Formula  Space group  Case  Theory  Average volume per atom [Å³ per atom]
Cd5Cu  Cmmm  at p = 4 GPa  PBEsol  18.1